DFT results

## amorphous Al2O3/amorphous InGa3Zn2O8 heterostructure, O vacancy with added N (charge -1; 5.4 Å into the amorphous Al2O3 from the interface; nearest its centre are N at 0.0 Å, Al at 1.8 Å and Al at 2.0 Å) in a stack
PBEsol on HSE06 geometries results
remark: atoms' shifts narrowly missed their lab check; one small model of the interface; includes a wider rearrangement of the stack
O 1s ΔBE due to the defect (initial state, single atom, r = 3.2 Å from the defect centre): -0.12 eV
O 1s ΔBE due to the defect (initial state, single atom, r = 3.3 Å from the defect centre): -0.20 eV
O 1s ΔBE due to the defect (initial state, single atom, r = 3.4 Å from the defect centre): 0.15 eV

## orthorhombic Hf0.5Zr0.5O2(100) on amorphous SiO2, O vacancy with added N (charge +5; 1.4 Å into the amorphous SiO2 from the interface; nearest its centre are N at 0.0 Å, O at 1.2 Å and O at 1.3 Å) in a stack
PBEsol on HSE06 geometries results
remark: atoms' shifts narrowly missed their lab check; one small model of the interface; the alloy is an ordered stand-in; includes a wider rearrangement of the stack; atoms move off their sites
defect-induced initial-state O 1s binding-energy shift for one atom 3.4 Å from the defect center (higher-valued of 2 site types at that distance): 1.41 eV
defect-induced chemical shift of the silicon 2p binding energy (initial state, one atom, lower-valued of 2 environments at 3.6 Å from the defect centre): 1.14 eV
defect-induced initial-state Si 2p binding-energy shift for one atom 3.6 Å from the defect center (higher-valued of 2 site types at that distance): 1.33 eV
O 1s ΔBE due to the defect (initial state, single atom, r = 3.7 Å from the defect centre): 1.20 eV

## amorphous Ta2O5 between TiN(001) electrodes with 5.2 more O per nm², C on O's site (in the electrode's outer plane; nearest its centre are C at 0.0 Å, N at 1.4 Å and Ti at 2.1 Å) in a stack
PBEsol on r²SCAN geometries results
remark: atoms' shifts narrowly missed their lab check; one small model of the interface; includes a wider rearrangement of the stack; atoms move off their sites
O 1s ΔBE due to the defect (initial state, single atom, r = 2.9 Å from the defect centre): 0.01 eV
O 1s ΔBE due to the defect (initial state, single atom, r = 3.0 Å from the defect centre): 0.13 eV
defect-induced N 1s core-level binding energy shift (initial-state approximation, mean of 2 atoms at 3.0 Å from the defect centre): -0.03 eV
defect-induced initial-state N 1s binding-energy shift averaged over 3 atoms 3.1 Å from the defect center (lower-valued of 2 site types at that distance): 0.00 eV
defect-induced N 1s BE shift without final-state effects (mean of 2 atoms 3.1 Å from the defect center, higher signed value of the 2 site types there): 0.11 eV
N 1s ΔBE due to the defect (initial state, single atom, r = 3.2 Å from the defect centre): 0.02 eV

## SiO2 on (001)-oriented Si, Si dangling bond (backed by three O) with Al in place of the Si (charge 0; 3.2 Å into the amorphous SiO2 from the interface; nearest its centre are Al at 0.0 Å, O at 1.7 Å and O at 1.7 Å) in a stack
PBEsol on HSE06 geometries results
remark: atoms' shifts narrowly missed their lab check; one small model of the interface
defect-induced chemical shift of the oxygen 1s binding energy (initial state, one atom, lower-valued of 2 environments at 4.0 Å from the defect centre): -0.04 eV
defect-induced initial-state O 1s binding-energy shift for one atom 4.0 Å from the defect center (higher-valued of 2 site types at that distance): 0.02 eV

## amorphous HfO2/amorphous In3GaZn2O8 heterostructure, O vacancy (charge 0; 0.7 Å into the amorphous In3GaZn2O8 from the interface; nearest its centre are In at 1.6 Å, In at 2.2 Å and In at 2.4 Å) in a stack
PBEsol on HSE06 geometries results
remark: atoms' shifts narrowly missed their lab check; one small model of the interface
O 1s ΔBE due to the defect (initial state, single atom, r = 3.5 Å from the defect centre): -0.14 eV
O 1s ΔBE due to the defect (initial state, single atom, r = 3.6 Å from the defect centre): -0.42 eV
Zn 2p ΔBE due to the defect (initial state, single atom, r = 3.6 Å from the defect centre): 0.08 eV
Hf 4f ΔBE due to the defect (initial state, single atom, r = 3.6 Å from the defect centre): 0.01 eV

## amorphous Al2O3 on amorphous InGaZn4O7, O vacancy (charge +2; 1.4 Å into the amorphous InGaZn4O7 from the interface; nearest its centre are O at 2.1 Å, In at 2.3 Å and In at 2.4 Å) in a stack
PBEsol on HSE06 geometries results
remark: atoms' shifts narrowly missed their lab check; one small model of the interface
defect-induced initial-state O 1s binding-energy shift for one atom 3.4 Å from the defect center (higher-valued of 2 site types at that distance): 0.50 eV
O 1s ΔBE due to the defect (initial state, single atom, r = 3.5 Å from the defect centre): 0.58 eV
O 1s ΔBE due to the defect (initial state, single atom, r = 3.6 Å from the defect centre): 0.29 eV
Zn 2p ΔBE due to the defect (initial state, single atom, r = 3.6 Å from the defect centre): 0.31 eV

## monoclinic-phase (001) HfO2 on top of a-SiO2, O vacancy (charge 0; 5.9 Å into the monoclinic HfO2 from the interface; nearest its centre are Hf at 2.0 Å, Hf at 2.0 Å and Hf at 2.1 Å) in a stack
PBEsol on HSE06 geometries results
remark: atoms' shifts narrowly missed their lab check; one small model of the interface
defect-induced O 1s core-level binding energy shift (initial-state approximation, mean of 3 atoms at 2.9 Å from the defect centre): 0.02 eV
O 1s ΔBE due to the defect (initial state, single atom, r = 3.0 Å from the defect centre): -0.01 eV
O 1s ΔBE due to the defect (initial state, single atom, r = 3.4 Å from the defect centre): 0.01 eV
O 1s ΔBE due to the defect (initial state, single atom, r = 3.5 Å from the defect centre): -0.03 eV
defect-induced chemical shift of the hafnium 4f binding energy (initial state, one atom, lower-valued of 2 environments at 3.6 Å from the defect centre): -0.01 eV
defect-induced initial-state Hf 4f binding-energy shift for one atom 3.6 Å from the defect center (higher-valued of 2 site types at that distance): 0.05 eV

## SiO2/4H-SiC structure (polar faces) after nitridation, O vacancy (charge +1; spin moment 1 μB; 5.4 Å into the amorphous SiO2 from the interface at the C face (000-1) of 4H-SiC; nearest its centre are Si at 2.4 Å, O at 2.4 Å and O at 2.4 Å) in a stack
PBEsol on HSE06 geometries results
remark: atoms' shifts narrowly missed their lab check; one small model of the interface; the carrier is trapped on other atoms nearby
O 1s ΔBE due to the defect (initial state, single atom, r = 2.8 Å from the defect centre): 0.44 eV
O 1s ΔBE due to the defect (initial state, single atom, r = 3.0 Å from the defect centre): 1.05 eV
Si 2p ΔBE due to the defect (initial state, single atom, r = 3.5 Å from the defect centre): 0.76 eV
Si 2p ΔBE due to the defect (initial state, single atom, r = 3.8 Å from the defect centre): 0.36 eV
defect-induced O 1s core-level binding energy shift (initial-state approximation, mean of 2 atoms at 3.8 Å from the defect centre): 0.49 eV
defect-induced chemical shift of the silicon 2p binding energy (initial state, one atom, lower-valued of 2 environments at 4.0 Å from the defect centre): 0.23 eV

## amorphous Al2O3 film on a monolayer of MoS2, O dangling bond (backed by two Al) (charge 0; spin moment 1 μB; 1.7 Å into the amorphous Al2O3 from the interface; nearest its centre are O at 0.0 Å, Al at 1.8 Å and Al at 1.9 Å) in a stack
PBEsol on HSE06+D3(BJ) geometries results
remark: atoms' shifts narrowly missed their lab check; one small model of the interface
O 1s ΔBE due to the defect (initial state, single atom, r = 4.0 Å from the defect centre): 0.06 eV
Al 2p ΔBE due to the defect (initial state, single atom, r = 4.0 Å from the defect centre): -0.12 eV
Al 2p ΔBE due to the defect (initial state, single atom, r = 4.1 Å from the defect centre): 0.08 eV
O 1s ΔBE due to the defect (initial state, single atom, r = 4.2 Å from the defect centre): -0.07 eV

## amorphous Al2O3/amorphous In3GaZn2O8 heterostructure, O vacancy with added S (charge +6; 1.1 Å into the amorphous In3GaZn2O8 from the interface; nearest its centre are S at 0.0 Å, O at 1.5 Å and O at 1.5 Å) in a stack
PBEsol on HSE06 geometries results
remark: atoms' shifts narrowly missed their lab check; one small model of the interface; includes a wider rearrangement of the stack; an unsure alignment; atoms move off their sites; the passivant doesn't stay bonded at the defect
defect-induced O 1s core-level binding energy shift (initial-state approximation, mean of 2 atoms at 3.0 Å from the defect centre): 1.48 eV
O 1s ΔBE due to the defect (initial state, single atom, r = 3.2 Å from the defect centre): 1.26 eV
Al 2p ΔBE due to the defect (initial state, single atom, r = 3.2 Å from the defect centre): 1.24 eV
In 3d ΔBE due to the defect (initial state, single atom, r = 3.2 Å from the defect centre): 1.60 eV
O 1s ΔBE due to the defect (initial state, single atom, r = 3.4 Å from the defect centre): 1.08 eV
Al 2p ΔBE due to the defect (initial state, single atom, r = 3.6 Å from the defect centre): 1.61 eV

## Al2O3 on (001)-oriented Si, O vacancy (charge 0; 2.8 Å into the amorphous Al2O3 from the interface; nearest its centre are Al at 1.6 Å, Al at 1.7 Å and Al at 2.2 Å) in a stack
PBEsol on HSE06 geometries results
remark: atoms' shifts narrowly missed their lab check; one small model of the interface
defect-induced chemical shift of the oxygen 1s binding energy (initial state, one atom, lower-valued of 2 environments at 2.9 Å from the defect centre): -0.07 eV
defect-induced initial-state O 1s binding-energy shift for one atom 2.9 Å from the defect center (higher-valued of 2 site types at that distance): 0.03 eV
O 1s ΔBE due to the defect (initial state, single atom, r = 3.1 Å from the defect centre): -0.13 eV
Al 2p ΔBE due to the defect (initial state, single atom, r = 3.1 Å from the defect centre): 0.12 eV
O 1s ΔBE due to the defect (initial state, single atom, r = 3.2 Å from the defect centre): -0.02 eV
defect-induced O 1s core-level binding energy shift (initial-state approximation, single atom at 3.3 Å from the defect centre, 3rd highest in value of 3 groups there): -0.17 eV

## amorphous SiO2 on amorphous InGaZnO4, O vacancy (charge 0; 3.2 Å into the amorphous SiO2 from the interface; nearest its centre are Si at 1.3 Å, Si at 1.4 Å and O at 2.2 Å) in a stack
PBEsol on HSE06 geometries results
remark: atoms' shifts narrowly missed their lab check; one small model of the interface
O 1s ΔBE due to the defect (initial state, single atom, r = 3.7 Å from the defect centre): 0.20 eV
defect-induced Si 2p core-level binding energy shift (initial-state approximation, mean of 2 atoms at 3.8 Å from the defect centre): 0.00 eV
Zn 2p ΔBE due to the defect (initial state, single atom, r = 3.9 Å from the defect centre): 0.09 eV
Si 2p ΔBE due to the defect (initial state, single atom, r = 4.0 Å from the defect centre): 0.03 eV